{"formula": "tetragonal (P42/nmc) Hf0.5Zr0.5O2 with Be on 9.38% of the cation sites and compensating vacancies on 4.69% of the O sites", "case": "stress-free, one quasi-random Zr15Hf14Be3O61 cell", "xc": "HSE06 on r2SCAN+rVV10 geometries", "remark": "not checked against measurements", "theoretical band gap (counting any defect levels) [eV]": 5.41}
{"formula": "Si(110)–SiO2 interface", "case": "Si atom (bonded to 3 Si at 2.36 to 2.41 Å; 2.1 Å from the defect's centre; 3.2 Å into the Si from the interface) at a Si vacancy (charge -2; 4.8 Å into the Si from the interface) in a stack", "xc": "HSE06", "remark": "one small model of the interface", "ground-state Si partial charge from intrinsic atomic orbitals [e]": -0.17}